Within RPBE//r²SCAN+rVV10, the reaction 1/2 H2(g) → H(surface) on Ge(100) slab with H surface coverage of 9.4 atoms per square nanometre, built from the bare p(2×2) surface with buckled dimers (simulation cell with a 1.28 nm² cross-section parallel to the surface) (remark: r2SCAN+rVV10 missed its lab check on metals; a rebuilt layer, which a real surface needn't reach) is found to have an integral reaction energy at this coverage, averaged from zero coverage of -0.21 eV and an average reaction energy from 7.8 per nm² to this coverage of 0.13 eV. Within r²SCAN+rVV10, the reaction OH(surface) + HCl(g) → Cl(surface) + H2O(g) on rearranged configuration of the OH-covered amorphous SiO₂ surface after exchange of 1.4 OH groups per nm² for Cl (simulation cell with a 1.45 nm² cross-section parallel to the surface) (remark: not checked against measurements; one patch of a glass that a learned potential made) is found to have an integral reaction energy at this coverage, averaged from zero coverage of 0.19 eV and an average reaction energy from 0.7 per nm² to this coverage of 0.19 eV. The reaction 1/2 O2(g) → O(surface) on slab of Si₀.₅Ge₀.₅(100)-(2×1) with each dimer atom's dangling bond saturated by one Cl and a further 3.3 O atoms adsorbed per nm² (simulation cell with a 1.23 nm² cross-section parallel to the surface) was studied in RPBE//r²SCAN+rVV10 (remark: r2SCAN+rVV10 missed its lab check on metals; a rebuilt layer, which a real surface needn't reach; one random arrangement of the alloy), where its integral reaction energy at this coverage, averaged from zero coverage equals -3.10 eV and its average reaction energy from 1.6 per nm² to this coverage equals -3.20 eV. Within r²SCAN+rVV10, the reaction 1/2 Cl2(g) → Cl(surface) on Cl/Mo(110) with 4.8 Cl atoms nm⁻² adsorbed on the originally clean surface (simulation cell with a 0.84 nm² cross-section parallel to the surface) (remark: this method missed its lab check) is found to have an integral reaction energy at this coverage, averaged from zero coverage of -3.27 eV and an average reaction energy from 3.6 per nm² to this coverage of -3.22 eV.